Relaxed structures from a DFT study of vanadium (V, which isn't a vacancy) on B's site in Al7BN8 (Cm)

They can include metastable forms and reference structures, such as a clean host or a free molecule. Learned potentials proposed many of the starting structures, and made any amorphous part.

A periodic cell (Al105B14N120V, atomic moments summing to 1.8 μB), relaxed in r2SCAN:
240
Lattice="9.7746 -9.1373 5.2844 -9.7746 -9.1373 -5.2844 4.8652 -9.1373 -10.5552" pbc="T T T"
N -1.76 -19.966 -13.243
N -1.761 -16.584 -13.244
Al 0.049 -22.871 -13.131
Al -4.881 -16.717 -13.149
Al 0.049 -13.678 -13.131
N 0.824 -21.347 -12.279
V -2.28 -18.275 -12.304
N 0.535 -18.274 -12.269
N -4.248 -15.222 -12.275
N 0.824 -15.202 -12.279
Al -2.406 -15.135 -12.27
N 2.972 -21.327 -10.672
N 2.972 -15.223 -10.672
N -1.923 -12.177 -10.676
Al 4.866 -21.321 -10.55
Al -4.91 -15.232 -10.557
Al -0.025 -12.18 -10.554
N 3.115 -24.365 -10.532
Al 0.111 -21.324 -10.529
Al 0.021 -18.274 -10.469
N 3.094 -18.275 -10.537
N -1.772 -15.233 -10.534
Al 0.111 -15.225 -10.529
Al 4.866 -15.228 -10.55
N 3.115 -12.185 -10.532
Al 4.863 -9.137 -10.547
N -1.843 -18.275 -10.358
N 5.481 -25.906 -9.636
Al 2.474 -22.877 -9.641
N 5.485 -22.818 -9.63
N 0.625 -19.798 -9.614
Al 2.495 -19.777 -9.633
N 5.472 -19.819 -9.631
N 0.625 -16.751 -9.614
Al 2.495 -16.773 -9.633
N -4.297 -16.725 -9.625
Al -2.415 -16.686 -9.56
N 5.472 -16.731 -9.631
N -4.283 -13.734 -9.64
Al -2.403 -13.731 -9.64
N 0.594 -13.676 -9.632
Al 2.475 -13.673 -9.64
N 5.485 -13.732 -9.63
N 0.59 -10.684 -9.636
Al 2.466 -10.696 -9.647
N 5.481 -10.644 -9.636
Al 4.937 -22.846 -7.853
Al -4.822 -13.7 -7.862
Al 0.059 -13.717 -7.852
Al 4.937 -13.703 -7.853
Al -4.818 -10.673 -7.862
Al 4.895 -10.695 -7.864
Al 0.063 -10.647 -7.855
N 3.021 -22.965 -7.799
N 7.907 -22.65 -7.79
N 7.907 -19.908 -7.796
Al 0.065 -19.819 -7.84
Al 4.942 -19.783 -7.849
Al 9.824 -19.804 -7.848
N 3.029 -19.672 -7.79
N 3.029 -16.878 -7.79
Al 4.943 -16.767 -7.849
Al 0.065 -16.731 -7.84
Al 9.824 -16.746 -7.848
N 7.907 -16.642 -7.796
N 7.907 -13.9 -7.79
N -1.857 -13.83 -7.795
N 3.022 -13.585 -7.799
N -6.736 -10.788 -7.806
N 2.993 -10.805 -7.803
N -1.854 -10.534 -7.8
N 2.992 -7.47 -7.803
N -1.856 -16.596 -7.746
N 0.651 -21.328 -6.98
Al 2.49 -21.322 -6.975
N 5.691 -21.313 -7.011
B 7.328 -21.301 -7.001
N 10.417 -21.311 -6.983
N 0.808 -18.275 -7.009
B 2.443 -18.275 -6.991
N 5.53 -18.275 -6.986
Al 7.368 -18.275 -6.973
N 10.579 -18.275 -7.004
N -4.075 -15.228 -7.007
B -2.438 -15.229 -6.974
N 0.651 -15.222 -6.98
Al 2.49 -15.228 -6.975
N 5.691 -15.236 -7.011
B 7.328 -15.249 -7.001
N 10.417 -15.238 -6.983
Al 7.369 -12.278 -6.985
B -7.318 -12.204 -7.014
N -4.23 -12.188 -7.005
Al -2.39 -12.182 -6.984
N 0.802 -12.185 -7.011
B 2.428 -12.181 -7.001
N 5.527 -12.19 -6.991
N -4.068 -9.137 -7.023
B -2.434 -9.137 -7.003
N 0.655 -9.138 -6.993
Al 2.5 -9.138 -6.976
N 5.471 -9.137 -7.012
N -6.788 -12.215 -5.452
N 2.969 -18.275 -5.395
N 12.736 -18.275 -5.384
N -1.916 -15.221 -5.379
N 7.852 -15.236 -5.391
N 2.963 -12.178 -5.4
N -1.894 -9.137 -5.41
N 2.963 -6.097 -5.4
N 3.13 -21.322 -5.251
Al 5.007 -21.32 -5.252
Al 4.87 -18.275 -5.271
Al -0.015 -15.226 -5.267
N 3.129 -15.227 -5.251
Al 5.006 -15.229 -5.252
Al 9.749 -15.232 -5.269
Al -4.887 -12.187 -5.292
N -1.754 -12.19 -5.258
Al 0.119 -12.188 -5.255
Al 4.864 -12.18 -5.273
N -6.637 -9.138 -5.25
Al -4.75 -9.137 -5.266
Al -0.001 -9.138 -5.279
Al 0.119 -6.087 -5.255
Al 0.12 -18.275 -5.248
N 8.007 -18.275 -5.249
Al 9.881 -18.275 -5.249
N 8.002 -12.18 -5.249
N 3.082 -9.137 -5.229
Al 4.95 -9.137 -5.226
N 0.607 -19.824 -4.353
Al 2.489 -19.832 -4.363
N 5.49 -19.772 -4.354
Al 7.371 -19.764 -4.358
Al -2.396 -16.783 -4.356
N 5.49 -16.778 -4.355
Al 7.371 -16.786 -4.357
N 0.607 -16.726 -4.353
Al 2.489 -16.718 -4.363
N 10.365 -16.728 -4.352
Al 12.241 -16.717 -4.363
N -4.284 -13.678 -4.354
Al -2.399 -13.67 -4.358
N 0.608 -13.73 -4.354
Al 2.488 -13.733 -4.37
N 5.491 -13.678 -4.356
Al 7.372 -13.682 -4.356
Al -7.278 -10.688 -4.44
N -4.238 -10.687 -4.393
Al -2.371 -10.688 -4.383
Al 2.468 -10.633 -4.353
Al -7.278 -7.587 -4.441
N -4.238 -7.588 -4.394
Al -2.37 -7.586 -4.384
Al 2.468 -7.641 -4.353
N 0.608 -4.545 -4.353
Al 2.487 -4.541 -4.37
N 10.368 -13.736 -4.348
N 5.478 -10.687 -4.341
Al 7.36 -10.727 -4.276
N 0.589 -10.639 -4.348
N 0.589 -7.636 -4.348
Al 0.074 -16.763 -2.574
Al 9.838 -16.766 -2.571
Al 4.956 -16.739 -2.578
Al 0.071 -13.692 -2.578
Al 4.953 -13.712 -2.578
Al 9.832 -13.695 -2.568
Al -4.752 -10.719 -2.621
Al 0.052 -10.668 -2.57
Al 4.941 -10.65 -2.562
Al -4.753 -7.555 -2.622
Al 0.052 -7.608 -2.57
Al 4.941 -7.624 -2.562
Al 0.072 -4.583 -2.578
N -1.844 -16.879 -2.514
N 7.921 -16.879 -2.515
N 3.038 -16.624 -2.522
N 3.035 -13.818 -2.532
N -1.844 -13.581 -2.517
N 7.918 -13.583 -2.511
N -1.872 -10.777 -2.516
N 7.919 -10.816 -2.462
N 3.027 -10.532 -2.513
N 3.027 -7.743 -2.513
N -1.872 -7.497 -2.517
N -1.844 -4.694 -2.517
N 3.035 -4.457 -2.531
N 0.663 -18.275 -1.708
Al 2.505 -18.275 -1.705
Al -2.383 -15.231 -1.702
N 0.82 -15.223 -1.738
B 2.457 -15.208 -1.73
N 5.545 -15.224 -1.721
Al 7.384 -15.23 -1.7
N 10.576 -15.228 -1.727
B 12.203 -15.231 -1.716
B -2.427 -12.202 -1.707
N 0.652 -12.178 -1.713
Al 2.493 -12.179 -1.702
N 5.7 -12.184 -1.722
B 7.337 -12.184 -1.69
Al -2.434 -9.137 -1.7
N 0.809 -9.138 -1.731
B 2.443 -9.138 -1.713
N 5.539 -9.137 -1.706
Al 7.382 -9.138 -1.682
B -2.427 -6.073 -1.707
N 0.652 -6.097 -1.713
Al 2.493 -6.096 -1.702
N 0.82 -3.052 -1.738
Al -2.383 -3.044 -1.702
N 2.986 -15.197 -0.168
N 7.859 -12.191 -0.094
N 2.976 -9.138 -0.119
Al 0.124 -15.221 0.018
Al 4.887 -15.225 -0.007
N 8.021 -15.222 0.027
N 3.132 -12.172 0.023
Al 5.009 -12.181 0.031
Al 9.76 -12.187 0.017
Al 0.115 -9.138 0.022
Al 4.877 -9.138 0.011
N 8.018 -9.138 0.042
N 3.132 -6.103 0.023
Al 5.009 -6.094 0.031
Al 0.124 -3.053 0.018
Al 2.501 -13.662 0.912
N 5.491 -13.734 0.931
Al 7.376 -13.742 0.927
Al 2.491 -10.685 0.916
N 5.497 -10.634 0.93
Al 7.379 -10.629 0.928
Al 2.491 -7.59 0.916
N 5.497 -7.641 0.93
Al 2.501 -4.614 0.911
Al 9.848 -10.65 2.711
N 7.931 -10.534 2.77
B 7.344 -9.138 3.571

A periodic cell (Al105B14N120V, charge -1, atomic moments summing to 2.5 μB), relaxed in r2SCAN:
240
Lattice="9.7746 -9.1373 5.2844 -9.7746 -9.1373 -5.2844 4.8652 -9.1373 -10.5552" pbc="T T T"
N -1.723 -20.08 -13.304
N -1.722 -16.47 -13.302
Al 0.042 -22.868 -13.127
Al -4.863 -16.727 -13.145
Al 0.041 -13.684 -13.126
N 0.839 -21.352 -12.276
V -2.219 -18.278 -12.326
N 0.498 -18.276 -12.27
N -4.246 -15.218 -12.275
N 0.839 -15.199 -12.275
Al -2.403 -15.129 -12.272
N 2.98 -21.328 -10.671
N 2.98 -15.222 -10.67
N -1.92 -12.176 -10.671
Al -4.906 -15.234 -10.561
Al -0.024 -12.181 -10.552
N 3.117 -24.361 -10.534
Al 0.108 -21.319 -10.531
Al 4.87 -21.326 -10.548
N 3.088 -18.275 -10.54
N -1.772 -15.232 -10.528
Al 0.109 -15.231 -10.531
Al 4.87 -15.224 -10.548
N 3.116 -12.189 -10.534
Al 4.869 -9.138 -10.544
Al 0 -18.274 -10.45
N -1.832 -18.274 -10.254
N 5.477 -25.905 -9.642
Al 2.477 -22.874 -9.641
N 5.488 -22.821 -9.631
N 0.632 -19.802 -9.611
Al 2.495 -19.78 -9.635
N 5.47 -19.818 -9.633
Al 2.495 -16.77 -9.634
N -4.303 -16.72 -9.62
N 0.632 -16.748 -9.611
N 5.47 -16.732 -9.633
N -4.283 -13.733 -9.641
Al -2.401 -13.732 -9.638
N 0.596 -13.679 -9.634
Al 2.477 -13.676 -9.641
N 5.488 -13.729 -9.632
N 0.596 -10.685 -9.638
Al 2.473 -10.699 -9.644
N 5.477 -10.646 -9.643
Al -2.418 -16.688 -9.549
Al 4.938 -22.85 -7.855
Al -4.819 -13.698 -7.863
Al 0.06 -13.716 -7.853
Al 4.937 -13.701 -7.856
Al -4.818 -10.67 -7.864
Al 4.911 -10.687 -7.862
Al 0.075 -10.646 -7.855
N 3.023 -22.96 -7.802
N 7.9 -22.624 -7.779
N 7.907 -19.901 -7.797
Al 0.058 -19.822 -7.843
Al 4.941 -19.784 -7.849
Al 9.823 -19.803 -7.848
N 3.028 -19.671 -7.792
N 3.028 -16.88 -7.791
Al 4.941 -16.767 -7.849
Al 0.057 -16.728 -7.843
Al 9.822 -16.748 -7.848
N 7.907 -16.649 -7.797
N 7.901 -13.926 -7.78
N -1.853 -13.824 -7.794
N 3.023 -13.59 -7.802
N -6.735 -10.784 -7.819
N 2.995 -10.822 -7.804
N -1.845 -10.533 -7.8
N 2.996 -7.454 -7.804
N -1.863 -16.575 -7.725
N 0.65 -21.329 -6.978
Al 2.49 -21.322 -6.978
N 5.688 -21.312 -7.014
B 7.334 -21.307 -7.013
N 10.417 -21.312 -6.984
N 0.802 -18.275 -7.011
B 2.442 -18.275 -6.996
N 5.53 -18.276 -6.986
Al 7.369 -18.276 -6.971
N 10.581 -18.276 -7.004
N -4.078 -15.226 -7.003
B -2.434 -15.235 -6.971
N 0.649 -15.222 -6.978
Al 2.489 -15.229 -6.978
N 5.688 -15.239 -7.014
B 7.334 -15.244 -7.013
N 10.417 -15.239 -6.984
Al 7.371 -12.286 -6.99
B -7.313 -12.206 -7.008
N -4.228 -12.184 -7.006
Al -2.387 -12.18 -6.982
N 0.804 -12.187 -7.01
B 2.433 -12.173 -7.008
N 5.528 -12.196 -6.991
N -4.058 -9.137 -7.027
B -2.423 -9.137 -7.007
N 0.678 -9.138 -6.997
Al 2.535 -9.138 -6.977
N 5.418 -9.139 -7.008
N -6.795 -12.208 -5.48
N 2.968 -18.275 -5.401
N 12.738 -18.275 -5.384
N -1.917 -15.216 -5.367
N 7.855 -15.236 -5.387
N 2.966 -12.178 -5.398
N -1.873 -9.137 -5.42
N 2.966 -6.097 -5.398
N 3.131 -21.322 -5.255
Al 5.009 -21.321 -5.255
Al 4.87 -18.275 -5.271
Al -0.017 -15.223 -5.265
N 3.13 -15.227 -5.255
Al 5.009 -15.229 -5.255
Al 9.751 -15.232 -5.268
Al -4.895 -12.173 -5.291
N -1.746 -12.19 -5.258
Al 0.125 -12.188 -5.255
Al 4.869 -12.178 -5.277
N -6.624 -9.138 -5.269
Al -4.743 -9.138 -5.266
Al 0.017 -9.137 -5.285
Al 0.124 -6.087 -5.255
Al 0.118 -18.275 -5.249
N 8.01 -18.275 -5.248
Al 9.886 -18.275 -5.249
N 8.002 -12.179 -5.246
N 3.079 -9.137 -5.217
Al 4.958 -9.137 -5.232
N 0.606 -19.825 -4.356
Al 2.489 -19.832 -4.368
N 5.494 -19.772 -4.357
Al 7.375 -19.765 -4.357
Al -2.397 -16.781 -4.355
N 5.494 -16.778 -4.357
Al 7.376 -16.785 -4.357
N 0.606 -16.725 -4.355
Al 2.489 -16.718 -4.367
N 10.371 -16.728 -4.354
Al 12.249 -16.713 -4.36
N -4.293 -13.672 -4.352
Al -2.405 -13.662 -4.356
N 0.613 -13.73 -4.354
Al 2.492 -13.733 -4.372
N 5.492 -13.679 -4.357
Al 7.373 -13.68 -4.355
Al -7.277 -10.673 -4.427
N -4.213 -10.683 -4.403
Al -2.357 -10.682 -4.389
Al 2.472 -10.633 -4.35
Al -7.276 -7.604 -4.424
N -4.214 -7.593 -4.402
Al -2.358 -7.592 -4.389
Al 2.472 -7.641 -4.35
N 0.612 -4.546 -4.354
Al 2.491 -4.542 -4.372
N 10.37 -13.733 -4.35
N 5.472 -10.692 -4.336
Al 7.356 -10.723 -4.264
N 0.591 -10.641 -4.345
N 0.592 -7.634 -4.345
Al 0.075 -16.763 -2.574
Al 9.85 -16.766 -2.57
Al 4.957 -16.741 -2.58
Al 0.072 -13.692 -2.58
Al 4.955 -13.713 -2.579
Al 9.833 -13.697 -2.569
Al -4.759 -10.738 -2.638
Al 0.05 -10.666 -2.569
Al 4.939 -10.651 -2.562
Al 0.049 -7.609 -2.57
Al 4.939 -7.623 -2.563
Al -4.76 -7.539 -2.638
Al 0.071 -4.584 -2.58
N -1.844 -16.878 -2.514
N 7.93 -16.878 -2.516
N 3.04 -16.628 -2.534
N 3.037 -13.813 -2.537
N -1.841 -13.582 -2.518
N 7.921 -13.587 -2.511
N -1.873 -10.771 -2.518
N 3.025 -10.532 -2.507
N 3.025 -7.743 -2.507
N -1.873 -7.505 -2.518
N -1.842 -4.694 -2.518
N 3.037 -4.462 -2.538
N 7.912 -10.835 -2.441
N 0.663 -18.275 -1.711
Al 2.507 -18.275 -1.71
Al -2.383 -15.23 -1.702
N 0.817 -15.222 -1.744
B 2.462 -15.208 -1.723
N 5.546 -15.227 -1.722
Al 7.387 -15.231 -1.698
N 10.579 -15.226 -1.726
B 12.208 -15.24 -1.723
B -2.428 -12.208 -1.703
N 0.651 -12.179 -1.714
Al 2.493 -12.181 -1.701
N 5.696 -12.186 -1.719
B 7.341 -12.176 -1.686
Al -2.458 -9.138 -1.701
N 0.811 -9.138 -1.731
B 2.445 -9.137 -1.712
N 5.539 -9.137 -1.707
Al 7.381 -9.137 -1.688
B -2.429 -6.068 -1.703
N 0.651 -6.097 -1.714
Al 2.493 -6.095 -1.701
N 0.817 -3.054 -1.744
Al -2.383 -3.046 -1.702
N 2.98 -15.205 -0.194
N 7.857 -12.196 -0.084
N 2.976 -9.138 -0.116
Al 0.129 -15.225 0.018
Al 4.88 -15.24 -0.006
N 8.028 -15.222 0.026
N 3.128 -12.18 0.027
Al 5.005 -12.187 0.032
Al 9.758 -12.19 0.019
Al 0.109 -9.138 0.018
Al 4.878 -9.138 0.009
N 8.015 -9.137 0.042
N 3.128 -6.096 0.027
Al 5.005 -6.089 0.032
Al 0.128 -3.051 0.017
Al 7.37 -13.75 0.929
Al 2.503 -13.681 0.915
N 5.481 -13.741 0.933
Al 2.49 -10.688 0.917
N 5.496 -10.636 0.929
Al 7.378 -10.631 0.929
Al 2.49 -7.588 0.917
N 5.495 -7.64 0.929
Al 2.503 -4.595 0.914
Al 9.85 -10.65 2.711
N 7.93 -10.534 2.77
B 7.347 -9.138 3.575

A periodic cell (Al105B14N120V, charge +1, atomic moments summing to 0.9 μB), relaxed in r2SCAN:
240
Lattice="9.7746 -9.1373 5.2844 -9.7746 -9.1373 -5.2844 4.8652 -9.1373 -10.5552" pbc="T T T"
N -1.777 -19.871 -13.208
Al -4.878 -16.701 -13.155
N -1.777 -16.678 -13.209
Al 0.057 -22.876 -13.136
Al 0.057 -13.674 -13.136
N 0.819 -21.348 -12.279
V -2.3 -18.274 -12.276
N 0.559 -18.275 -12.266
N -4.237 -15.224 -12.275
N 0.819 -15.201 -12.279
Al -2.401 -15.138 -12.264
N 2.969 -21.327 -10.671
N 2.969 -15.222 -10.671
N -1.92 -12.178 -10.681
Al -4.909 -15.227 -10.556
Al -0.022 -12.177 -10.555
Al 4.858 -9.137 -10.554
N 3.117 -24.368 -10.53
Al 0.119 -21.331 -10.526
Al 4.866 -21.322 -10.55
Al 0.049 -18.275 -10.479
N 3.095 -18.274 -10.531
N -1.766 -15.232 -10.536
Al 0.119 -15.218 -10.525
Al 4.866 -15.227 -10.55
N 3.118 -12.181 -10.53
N -1.872 -18.275 -10.437
N 5.483 -25.91 -9.633
Al 2.477 -22.88 -9.638
N 5.486 -22.82 -9.631
N 0.615 -19.794 -9.615
Al 2.497 -19.778 -9.629
N 5.473 -19.821 -9.631
N 0.615 -16.756 -9.614
Al 2.497 -16.771 -9.629
N -4.288 -16.725 -9.626
Al -2.413 -16.664 -9.555
N 5.473 -16.728 -9.631
N -4.279 -13.735 -9.642
Al -2.399 -13.725 -9.64
N 0.596 -13.672 -9.629
Al 2.478 -13.669 -9.638
N 5.486 -13.729 -9.631
N 0.592 -10.683 -9.635
Al 2.466 -10.692 -9.649
N 5.484 -10.639 -9.633
Al 4.941 -22.843 -7.855
Al -4.821 -13.698 -7.863
Al 4.941 -13.706 -7.855
Al -4.818 -10.674 -7.866
Al 4.897 -10.711 -7.87
Al 0.06 -10.647 -7.856
N 3.026 -22.969 -7.796
N 7.915 -22.672 -7.8
N 7.908 -19.913 -7.796
Al 0.07 -19.817 -7.833
Al 4.944 -19.783 -7.849
Al 9.826 -19.803 -7.849
N 3.029 -19.674 -7.789
N 3.029 -16.876 -7.789
Al 4.944 -16.766 -7.849
Al 0.071 -16.734 -7.833
Al 9.826 -16.747 -7.849
N -1.85 -16.61 -7.754
N 7.908 -16.637 -7.796
N 7.915 -13.877 -7.8
N -1.855 -13.833 -7.796
Al 0.062 -13.715 -7.849
N 3.027 -13.58 -7.796
N -6.736 -10.79 -7.808
N 3.006 -10.793 -7.802
N -1.855 -10.535 -7.802
N 3.006 -7.481 -7.802
N 0.653 -21.329 -6.981
Al 2.492 -21.323 -6.973
N 5.696 -21.316 -7.011
B 7.328 -21.298 -6.998
N 10.419 -21.31 -6.984
N 0.813 -18.275 -7.007
B 2.446 -18.275 -6.988
N 5.531 -18.275 -6.988
Al 7.37 -18.275 -6.975
N 10.58 -18.275 -7.006
B 7.328 -15.251 -6.998
N -4.071 -15.228 -7.01
B -2.438 -15.223 -6.973
N 0.653 -15.221 -6.981
Al 2.492 -15.227 -6.973
N 5.696 -15.233 -7.011
N 10.418 -15.239 -6.984
Al 7.373 -12.274 -6.98
B -7.319 -12.199 -7.019
N -4.23 -12.187 -7.006
Al -2.39 -12.182 -6.986
N 0.808 -12.182 -7.01
B 2.432 -12.185 -6.995
N 5.537 -12.187 -6.991
N -4.068 -9.137 -7.027
B -2.437 -9.137 -7.007
N 0.65 -9.137 -6.993
Al 2.487 -9.137 -6.979
N 5.553 -9.137 -7.002
N 2.971 -18.274 -5.395
N 12.737 -18.275 -5.386
N -1.913 -15.224 -5.384
N 7.854 -15.234 -5.396
N -6.786 -12.21 -5.439
N 2.968 -12.176 -5.399
N -1.902 -9.137 -5.41
N 2.968 -6.097 -5.399
N 3.132 -21.324 -5.251
Al 5.007 -21.319 -5.252
Al 4.871 -18.274 -5.273
N 8.009 -18.275 -5.252
Al 9.882 -18.274 -5.251
Al -0.012 -15.227 -5.267
N 3.131 -15.225 -5.251
Al 5.007 -15.229 -5.252
Al 9.753 -15.235 -5.27
Al -4.884 -12.192 -5.293
N -1.753 -12.19 -5.259
Al 0.12 -12.187 -5.255
Al 4.865 -12.184 -5.272
N 8.009 -12.18 -5.252
N -6.635 -9.137 -5.262
Al -4.748 -9.138 -5.272
Al -0.008 -9.137 -5.279
Al 0.12 -6.087 -5.255
Al 0.123 -18.275 -5.246
N 3.094 -9.137 -5.239
Al 4.948 -9.137 -5.203
Al -7.282 -10.675 -4.455
Al -7.283 -7.6 -4.456
N 0.609 -19.825 -4.354
Al 2.49 -19.832 -4.366
N 5.492 -19.772 -4.357
Al 7.371 -19.762 -4.361
Al -2.395 -16.783 -4.356
N 5.492 -16.777 -4.357
Al 7.371 -16.787 -4.36
N 0.609 -16.725 -4.354
Al 2.49 -16.717 -4.366
N 10.367 -16.729 -4.35
Al 12.241 -16.72 -4.364
N -4.278 -13.681 -4.357
Al -2.394 -13.672 -4.36
N 0.609 -13.73 -4.354
Al 2.487 -13.735 -4.368
N 5.495 -13.676 -4.357
Al 7.375 -13.687 -4.356
N -4.249 -10.688 -4.388
Al -2.372 -10.691 -4.386
N 0.59 -10.637 -4.35
Al 2.467 -10.633 -4.355
N -4.249 -7.587 -4.388
Al -2.372 -7.583 -4.387
N 0.59 -7.637 -4.35
Al 2.467 -7.64 -4.355
N 0.609 -4.545 -4.354
Al 2.488 -4.539 -4.368
N 10.37 -13.739 -4.345
N 5.487 -10.687 -4.342
Al 7.361 -10.748 -4.271
Al 0.073 -16.763 -2.576
Al 9.835 -16.765 -2.571
Al 4.957 -16.737 -2.581
Al 0.072 -13.693 -2.578
Al 4.954 -13.713 -2.579
Al 9.836 -13.697 -2.566
Al -4.726 -10.711 -2.613
Al 0.056 -10.669 -2.572
Al 4.941 -10.651 -2.558
Al -4.726 -7.564 -2.614
Al 0.056 -7.605 -2.572
Al 4.941 -7.623 -2.558
Al 0.072 -4.582 -2.578
N -1.843 -16.878 -2.515
N 7.919 -16.877 -2.517
N 3.038 -16.622 -2.523
N 3.036 -13.821 -2.53
N -1.844 -13.581 -2.516
N 7.92 -13.579 -2.512
N -1.873 -10.781 -2.518
N 7.925 -10.802 -2.47
N 3.028 -10.532 -2.517
N 3.028 -7.742 -2.517
N -1.873 -7.493 -2.519
N -1.844 -4.693 -2.516
N 3.036 -4.454 -2.529
N 0.663 -18.275 -1.71
Al 2.505 -18.275 -1.718
Al -2.382 -15.233 -1.702
N 0.823 -15.225 -1.737
B 2.456 -15.213 -1.735
N 5.545 -15.224 -1.722
Al 7.384 -15.229 -1.701
N 10.583 -15.23 -1.726
B 12.207 -15.227 -1.711
B -2.423 -12.204 -1.708
N 0.652 -12.18 -1.713
Al 2.493 -12.18 -1.703
N 5.704 -12.184 -1.726
B 7.337 -12.189 -1.689
Al -2.409 -9.137 -1.699
N 0.809 -9.137 -1.732
B 2.443 -9.137 -1.713
N 5.54 -9.137 -1.707
Al 7.381 -9.137 -1.675
B -2.423 -6.071 -1.708
N 0.652 -6.095 -1.713
Al 2.493 -6.095 -1.703
Al -2.382 -3.041 -1.702
N 0.823 -3.049 -1.737
N 2.988 -15.202 -0.155
N 7.861 -12.188 -0.1
N 2.976 -9.137 -0.12
Al 0.124 -15.221 0.016
Al 4.89 -15.22 -0.009
N 8.021 -15.221 0.025
N 3.135 -12.173 0.021
Al 5.012 -12.18 0.03
Al 9.762 -12.186 0.017
Al 0.119 -9.137 0.024
Al 4.877 -9.138 0.011
N 8.021 -9.137 0.043
N 3.135 -6.102 0.021
Al 5.012 -6.095 0.03
Al 0.125 -3.053 0.016
Al 2.501 -13.661 0.907
N 5.497 -13.731 0.927
Al 7.38 -13.739 0.925
Al 2.492 -10.687 0.915
N 5.498 -10.633 0.928
Al 7.38 -10.628 0.928
Al 2.492 -7.588 0.915
N 5.498 -7.641 0.928
Al 2.502 -4.614 0.907
Al 9.848 -10.649 2.708
N 7.931 -10.534 2.769
B 7.344 -9.137 3.567

A periodic cell (Al42B5N48V, charge +2), relaxed in HSE06:
96
Lattice="9.7657 0 0.0055 4.8829 -9.1373 0.0027 -0.0177 0 -10.5579" pbc="T T T"
Al 5.002 -6.08 -10.549
N 12.897 -6.095 -10.535
Al 9.885 -3.059 -10.546
N 8.015 -3.044 -10.538
N 3.123 -0.001 -10.53
Al 5.007 -0.001 -10.546
Al 7.354 -7.609 -9.739
N 10.371 -7.586 -9.651
Al 12.25 -7.586 -9.676
Al 2.482 -4.619 -9.653
Al 7.365 -4.521 -9.65
N 5.487 -1.553 -9.654
Al 7.366 -1.554 -9.679
Al 2.471 -1.53 -9.742
N 5.485 -7.637 -9.636
N 10.368 -4.595 -9.627
N 5.486 -4.544 -9.63
N 10.368 -1.501 -9.634
N 7.961 -7.619 -7.864
Al 9.936 -7.582 -7.875
Al 4.881 -7.543 -7.896
Al 4.948 -4.584 -7.861
Al 9.83 -4.555 -7.858
Al 5.053 -1.557 -7.878
Al 9.764 -1.597 -7.893
N 3.078 -1.521 -7.867
N 12.758 -7.491 -7.801
N 3.032 -4.737 -7.798
N 7.915 -4.402 -7.795
N 7.874 -1.648 -7.804
N 5.54 -6.1 -6.995
N 10.594 -6.072 -6.999
B 12.217 -6.087 -6.987
Al 7.367 -5.991 -6.96
Al 2.484 -3.148 -6.963
N 5.71 -3.066 -7.002
B 7.334 -3.051 -6.989
N 10.422 -3.039 -6.992
N 0.734 -0.002 -7.02
V 2.537 -0.001 -7.012
N 5.489 -0.001 -6.991
Al 7.365 -0.001 -6.978
N 12.744 -6.096 -5.405
N 7.861 -3.043 -5.409
Al 4.873 -6.09 -5.273
N 8.015 -6.092 -5.253
N 3.132 -3.047 -5.256
Al 9.756 -3.049 -5.27
N 3.016 -0.001 -5.265
Al 9.898 -6.082 -5.245
Al 5.015 -3.057 -5.248
Al 0.068 -0.001 -5.187
Al 4.966 -0.001 -5.222
N 7.982 -0.001 -5.248
N 5.497 -7.592 -4.351
Al 2.498 -4.551 -4.358
N 5.499 -4.602 -4.357
Al 7.38 -4.588 -4.355
N 10.382 -4.537 -4.355
N 10.382 -7.624 -4.341
Al 12.261 -7.633 -4.346
Al 7.365 -7.514 -4.28
Al 2.482 -1.625 -4.283
N 5.499 -1.515 -4.344
Al 7.379 -1.506 -4.348
N 10.379 -1.547 -4.349
Al 4.953 -7.623 -2.56
Al 9.852 -7.597 -2.557
Al 4.963 -4.559 -2.577
Al 9.846 -4.58 -2.575
Al 4.97 -1.542 -2.56
Al 9.837 -1.516 -2.557
N 12.806 -7.748 -2.512
N 7.931 -7.472 -2.486
N 7.926 -4.7 -2.521
N 3.044 -4.439 -2.523
N 3.048 -1.668 -2.489
N 7.925 -1.392 -2.514
N 5.722 -6.09 -1.738
B 7.347 -6.07 -1.716
N 10.44 -6.085 -1.712
Al 12.276 -6.089 -1.701
B 2.464 -3.07 -1.719
N 5.557 -3.054 -1.715
Al 7.393 -3.05 -1.704
N 10.604 -3.048 -1.735
N 0.672 0 -1.716
Al 2.509 -0.001 -1.708
N 5.717 0 -1.739
B 7.344 -0.001 -1.726
N 7.87 -6.066 -0.139
N 2.987 -3.074 -0.141
N 7.868 -0.001 -0.133
Al 9.771 -6.08 -0.007
Al 4.888 -3.06 -0.01
Al 9.762 -0.001 -0.004
